Simulation summary

crystal; space group; system; method; remark; result
Sc4Se3Te3; Cm; -; PBE+D3(BJ); -; "density ρ 5.654 g/cc; nearest-neighbor distance averaged over all atoms 2.774 Å; unit-cell parameter a 14.06 Å; cell length b 3.685 Å; c-axis lattice parameter 9.155 Å; β (conventional cell) 98.16 °"
ordered Sn0.25Ge0.75Te; Cmmm, orthorhombic; -; SCAN; doubtful: it includes the strain energy of another functional's geometry; E_form -0.07 eV/atom
HfPtSSe3; Pm, monoclinic; -; rev-vdW-DF2; -; "density ρ 8.003 g/cc; nearest-neighbor distance averaged over all atoms 2.515 Å; unit-cell parameter a 6.067 Å; cell length b 3.699 Å; c-axis lattice parameter 11.90 Å; β (conventional cell) 93.34 °"
ordered ZnSe0.2Te0.8; Imm2, orthorhombic; (001) biaxial strain, ε = +2.25%; HSE06@PBE; -; computed band gap Eg 1.79 eV